Crystal	Case	Method	Remark	Quadrupole coupling C_Q of ¹⁷O [MHz]
low-density non-crystalline InGaZnO4 (mass density 5.24 g/cm³)	O atom (bonded to 3 Ga; 3.57 Å from the defect) at interstitial H (charge -1; as H on metal; nearest metals In at 1.9 Å, In at 2.1 Å, Ga at 3.1 Å, Ga at 3.1 Å and Zn at 3.4 Å)	HSE06 on r²SCAN geometries	such values missed their lab check; a learned potential made the glass; usually not the lowest form at this charge	6.44